{"compound": "isolated neutral Xe–Cs atom pair", "system": "most stable electronic state found, E = 0 for the dissociated atoms", "method": "scalar-relativistic Hartree-Fock", "remark": "not checked against measurements", "interaction energy at a separation of 2.4 Å [eV]": 6.512, "interaction energy at a separation of 2.6 Å [eV]": 3.772, "interaction energy at a separation of 2.8 Å [eV]": 2.181, "interaction energy at a separation of 3 Å [eV]": 1.267, "interaction energy at a separation of 3.25 Å [eV]": 0.656, "interaction energy at a separation of 3.5 Å [eV]": 0.358}
{"compound": "In-Ga-O in the amorphous phase (In:Ga at. ratio 3:1)", "system": "O atom (bonded to 4 In at 2.09 to 2.46 Å), sample 2, generated by quenching, no defect introduced", "method": "HSE06 on r2SCAN geometries", "remark": "such values missed their lab check; a learned potential made the glass", "¹⁷O quadrupolar coupling constant C_Q [MHz]": 1.32}
{"compound": "bare RuAl(110)", "system": "surface Ru atom (bonded to H, 6 Al and 4 Ru, and to C of the adsorbate; 0.1 Å above the adsorbate-free surface's top heavy atom; one of 2 alike) beside reacted GaMe3 (split into CH3Ga (on Ru), CH3 (on Ru) and CH3 (on Al and Ru)), coverage 1.00 per nm²", "method": "r2SCAN ΔSCF on r2SCAN+rVV10 geometries", "remark": "its lab check passed, but had no case like this; its calibration, in a metal, may not carry over; other products may be lower", "binding energy of the Ru 3d5/2 photoemission line (zero at the Fermi level, calibrated using one measured line) [eV]": 278.77}
{"compound": "adsorbed P atom on Si-terminated t-MoSi₂(112)", "method": "rev-vdW-DF2", "remark": "this method missed its lab check; the surface itself rearranges", "formation energy (reference species: PH₃(g), H₂(g)) [eV]": -1.13}
{"compound": "gas-phase dissociative electron attachment e⁻ + GeH2(iBu) → GeH2⁻ + iBu", "method": "B2GP-PLYP-D3(BJ)//ωB97X-D3(BJ)", "remark": "not checked against measurements", "0 K thermochemical threshold energy [eV]": 1.07}
{"compound": "hexafluorobutadiene adsorbed on bare Rh(111)", "system": "coverage 1.01 × 10¹⁴ cm⁻², molecular state", "method": "r2SCAN+rVV10", "surface deformation energy [eV]": 0.17, "adsorbate distortion energy [eV]": 6.65, "interaction energy between the distorted adsorbate and distorted surface [eV]": -10.14, "change in nonlocal dispersion energy on adsorption [eV]": -0.73}
{"compound": "gaseous ZrF3(NH2)", "system": "name: amidotrifluorozirconium", "method": "ωB97M-V without VV10//ωB97X-D3(BJ)", "remark": "not checked against measurements", "mean static electronic polarisability [Å3]": 6.86}
{"compound": "bare, unpassivated (1̄11) surface of the monoclinic polymorph of ZrO₂", "system": "N atom (in C3H8N; bonded to 2 C, and to Zr of the surface) of the adsorbed product of the step Hf(NEtMe)4 → Hf(NEtMe)3* + NEtMe*, areal coverage of 0.75 per square nanometer", "method": "r2SCAN ΔSCF on r2SCAN+rVV10 geometries", "remark": "not checked against measurements; the product may have lower forms", "N 1s CLS (reference: N bound to 2 C and 1 Hf in gas-phase TEMAHf) [eV]": -0.85, "N 1s initial-state shift vs. N bonded to 2 C and Hf in TEMAHf vapor [eV]": 0.30, "N 1s core-level shift (final-state part only) vs. N bonded to 2 C and Hf in gas-phase tetrakis(ethylmethylamino)hafnium [eV]": -1.15}
{"compound": "the reaction Mo(NH)Br* → MoNBr* + H* on Mo/N-terminated β-Mo2N(001)", "method": "rev-vdW-DF2", "N–H distance in the transition state, breaking bond [Å]": 1.47, "imaginary frequency of the transition state (magnitude, rigid slab) [cm-1]": 1328, "q_Bader(ads) at the TS [e]": -0.78, "ZPE correction to E_a,fwd [eV]": -0.15}
{"compound": "*Ti(NH)Cl + *H → *Ti(NH) + *HCl on the mixed N/Ti-terminated TiN(100) surface", "method": "rev-vdW-DF2", "remark": "the saddle is only one stage's, and another may be higher; freeing the products takes more than this barrier; DFT didn't follow the whole path; a reactant or product has no intact minimum", "Ti–Cl distance in the transition state, breaking bond [Å]": 2.40, "TS Cl···H distance (bond formation) [Å]": 1.59, "imaginary frequency of the transition state (magnitude, rigid slab) [cm-1]": 558, "q_Bader(ads) at the TS [e]": -0.21, "ZPE correction to E_a,fwd [eV]": -0.13}
{"compound": "gaseous SiEt", "system": "name: ethylsilicon", "method": "binary-encounter-Bethe (BEB) theory on Hartree-Fock orbitals with an ωB97M-V threshold", "remark": "not checked against measurements", "total ionization cross section at an incident electron energy of 8 eV [Å²]": 0.337, "total ionization cross section at an incident electron energy of 10 eV [Å²]": 0.946, "total ionization cross section at an incident electron energy of 12 eV [Å²]": 1.74, "total ionization cross section at an incident electron energy of 15 eV [Å²]": 2.88, "total ionization cross section at an incident electron energy of 20 eV [Å²]": 5.08, "total ionization cross section at an incident electron energy of 30 eV [Å²]": 7.89}
{"compound": "dissociative (e,2e) reaction of gas-phase HfS₂ leading to neutral HfS and the S⁺ ion", "method": "B2GP-PLYP-D3(BJ)//ωB97X-D3(BJ)", "remark": "not checked against measurements", "0 K thermochemical threshold energy [eV]": 14.86}
{"compound": "Si(100)-(2×1), with one H on each dimer atom versus amorphous SiO2 with 4.1 OH per nm²", "system": "initial uptake of Ge2H6 with no inhibitor, precursor at 10 Pa", "method": "transition-state theory on HSE06-D3(BJ)//r2SCAN+rVV10 (no better than guessing on published processes)", "remark": "r2SCAN+rVV10 missed its lab check on sticking probabilities; first steps on ideal surfaces, not a film's selectivity; one patch of a glass that a learned potential made; the slab has a lower form; this approach missed its lab check on selectivity", "log10 of the uptake rate on hydrogen-terminated silicon relative to SiO₂ at 400 °C": -2.7, "log10 of the uptake rate on hydrogen-terminated silicon relative to SiO₂ at 500 °C": -2.2, "log10 of the uptake rate on hydrogen-terminated silicon relative to SiO₂ at 600 °C": -2.0}
{"compound": "CHC adlayer/ε-TaN(101̄1) (N-terminated)", "system": "slab cell with a surface area of 1.12 nm²", "method": "rev-vdW-DF2", "remark": "the surface itself rearranges; at best metastable in rev-vdW-DF2; lies above a mixture of thinner and denser layers in rev-vdW-DF2", "work function Φ at 8.0 nm⁻² [eV]": 4.27, "Bader net charge per adsorbed species (mean) at 8.0/nm² [e]": -0.52}
{"compound": "(101)-oriented alpha-cristobalite SiO₂ with 4.9 Q3 Si-OH surface sites per nm²", "system": "band of the Si-O stretch of OH bonded to Si (mixed with the bend of OH bonded to Si; motion of the slab's own bonds; 4 modes per cell) at the reacting site before the step O-H* + Hf(MeCp)2Me(OMe) → O-Hf(MeCp)2(OMe)* + CH4, 1.6 nm² per periodic cell", "method": "rev-vdW-DF2", "remark": "not checked against measurements", "IR intensity per cell with the field normal to the surface [km/mol]": 320}
{"compound": "nitrided SiO₂ film on the polar 4H-SiC surfaces", "system": "Si atom (bonded to 3 C at 1.89 to 1.90 Å and 1 Si at 2.45 Å; 1.5 Å from the defect's centre; 0.7 Å into the 4H-SiC from the interface at the Si face (0001) of 4H-SiC) at an O vacancy (charge 0; 0.9 Å into the amorphous SiO2 from the interface at the Si face (0001) of 4H-SiC) in a stack", "method": "HSE06 ΔSCF", "remark": "atoms' shifts narrowly missed their lab check; one small model of the interface; the frozen core made Si's shifts 12% too large in test molecules", "Si 2p BE shift vs. the same atom without the defect [eV]": -0.60}
{"compound": "GaN", "system": "Ag at the Ga position, optimal growth conditions for doping, Ag at 0 eV and Ga at -0.27 eV on a chemical-potential scale where the pure elements are 0", "method": "r2SCAN with HSE06 band edges", "remark": "not checked against measurements", "formation energy (charge +1, Fermi level at VBM) [eV]": 5.01, "formation energy (charge 0, Fermi level at VBM) [eV]": 5.86, "formation energy (charge -2, Fermi level at VBM) [eV]": 9.38}
{"compound": "bare Si(100) p(2×2) surface with tilted dimers", "system": "surface Si atom (bonded to 3 Si, and to C of the adsorbate; 0.2 Å below the adsorbate-free surface's top heavy atom) beside reacted GaMe3 (split into C2H6Ga (on Si) and CH3 (on Si)), areal coverage of 0.85 per square nanometer", "method": "PBEsol ΔSCF on r2SCAN+rVV10 geometries", "remark": "its lab check passed, but had no case like this; other products may be lower", "Si 2p3/2 XPS binding energy referred to the vacuum level of the surface before adsorption and calibrated to a single measured peak [eV]": 104.44, "Si 2p3/2 binding energy shift relative to the substrate peak [eV]": 0.10}
{"compound": "gaseous zirconium tetraiodide (ZrI4)", "system": "Zr atom (bonded to 4 I), isolated molecule", "method": "r2SCAN on r2SCAN+rVV10 geometries", "ground-state Bader charge of Zr [e]": 1.92, "Zr Bader charge (core-hole state, incl. hole charge) [e]": 1.64}
{"compound": "gaseous Ta(NtBu)H", "system": "name: (tert-butylimido)hydridotantalum", "method": "PBE0-D3(BJ)//ωB97X-D3(BJ)", "remark": "a ground state's spin is unsure; lacks the spin-orbit correction", "electronic energy of the triplet state with respect to the singlet state [eV]": -0.04}
{"compound": "Hf₀.₅Zr₀.₅O₂:In (Pca2₁, 18.8% cation-site substitution, 4.69% of O sites vacant for charge balance)", "system": "zero pressure, one Hf₁₃Zr₁₃In₆O₆₁ SQS", "method": "r2SCAN+rVV10", "remark": "not checked against measurements; the polar phase is strongly distorted; a more distorted form of the stress-free polar phase is lower", "mean electronic dielectric constant": 4.78}
{"compound": "amorphous oxide with a metal composition of In:Ga:Zn = 2:2:1", "system": "O atom (bonded to 2 In and 2 Ga at 1.88 to 2.39 Å), sample 3, generated by quenching, no defect introduced", "method": "r2SCAN with semicore states", "remark": "such values missed their lab check; a learned potential made the glass", "¹⁷O quadrupolar coupling constant C_Q [MHz]": 2.60}
{"compound": "bare Mo(110)", "system": "reaction MoCl5 → MoCl4* + Cl* at a full inhibitor layer of 1-hexyne (bound by BuCCH → C6H9* + ½ H2; 5.9 per nm²), less one molecule per cell,, 1.54 nm² cell", "method": "rev-vdW-DF2//r2SCAN+rVV10", "remark": "not checked against measurements; from a constrained structure, not a true saddle; the inhibitors move aside, over an unknown barrier; the top may be a constrained point on the way into the layer", "apparent activation energy relative to the separated reactants [eV]": -0.26}
{"compound": "amorphous In-Ga-Zn oxide (In:Ga:Zn = 1:1:4)", "system": "Ga atom (bonded to 4 O; to 5 O without the defect; 2.28 Å from the defect) at an O vacancy (charge +2; the missing O was bonded to 1 In, 1 Ga and 2 Zn; nearest metals Zn at 1.7 Å, Zn at 2.1 Å, Ga at 2.3 Å, In at 2.7 Å and Zn at 3.1 Å)", "method": "LAK on r2SCAN geometries", "remark": "such values missed their lab check; a learned potential made the glass; the sign means little, as η is near 1", "nuclear quadrupole coupling constant C_Q of ⁷¹Ga [MHz]": -20.8}
{"compound": "F-for-O substitution in amorphous Ga-Zn oxide with 1 Ga to every 2 Zn", "system": "on a threefold-coordinated O site with Ga (1.83, 1.85 Å) and Zn (1.99 Å) neighbors in the pristine host", "method": "HISS", "remark": "a learned potential made the glass; not checked against measurements; one site in one model", "E_CBM - E(+1/-1) [eV]": -0.24}
{"compound": "gas-phase ion-pair formation e⁻ + InMe3(C2H4) → InMe2(C2H4)⁺ + CH3⁻ + e⁻", "method": "ωB97M-V//ωB97X-D3(BJ)", "remark": "not checked against measurements", "0 K thermochemical threshold energy [eV]": 8.12}
{"compound": "the gas-phase dissociative electron attachment e⁻ + SnCl4(NCMe) → SnCl4⁻ + MeCN", "system": "NCMe: acetonitrile", "method": "ωB97M-V//ωB97X-D3(BJ)", "remark": "not checked against measurements", "0 K thermochemical threshold energy [eV]": -2.13}
{"compound": "amorphous oxide with a metal composition of In:Ga:Zn = 3:1:2", "system": "Zn atom (bonded to 5 O; to 4 O without the defect; 1.85 Å from the defect) at an O vacancy (charge +2; the missing O was bonded to 3 In and 1 Zn; nearest metals Zn at 1.9 Å, In at 1.9 Å, In at 2.6 Å, In at 2.9 Å and In at 3.0 Å)", "method": "r2SCAN", "remark": "such values missed their lab check; a learned potential made the glass", "⁶⁷Zn quadrupole coupling constant (C_Q) [MHz]": 25.1, "asymmetry η_Q of the quadrupole coupling tensor": 0.56}
{"compound": "CoSi₂", "space_group": "Fm3̄m", "system": "randomly distributed substitutional Ge on Si sites, 5.8 defects per 100 lattice sites, i.e. 9% of the Si sublattice", "method": "r2SCAN on PBEsol geometries", "approx. Co share of PDOS(E_F) [%]": 78, "approx. Si share of PDOS(E_F) [%]": 19, "approx. Ge share of PDOS(E_F) [%]": 3}
{"compound": "melt-quenched amorphous InGaZnO₄ (quench rate 270 K/ps)", "system": "In atom (bonded to 6 O at 2.07 to 2.31 Å), sample 5, generated by quenching, no defect introduced", "method": "r2SCAN", "remark": "such values missed their lab check, which had only other elements; a learned potential made the glass; the sign means little, as η is near 1", "C_Q(¹¹⁵In) [MHz]": -161, "asymmetry η_Q of the quadrupole coupling tensor": 0.92}
{"compound": "otherwise clean germanium(001)-2×1 with one phosphorus atom bonded to the first atom as its dimer partner", "system": "reaction H* + H* → H2(g) (recombinative desorption) at neighbouring atoms of two dimers in one row (Ge-H and Ge-H), in-plane supercell area 2.56 nm²", "method": "HSE06-D3(BJ)//r2SCAN+rVV10", "remark": "not checked against measurements", "reaction energy to the adsorbed products, before desorption [eV]": 1.37}
{"compound": "H-transfer step from adsorbed CH₂CH(O)CHC to the Ir(111) surface, CH₂CH(O)CHC* → CHCH(O)CHC* + H*", "method": "rev-vdW-DF2", "remark": "not checked against measurements", "reaction energy with each species adsorbed separately [eV]": 0.37}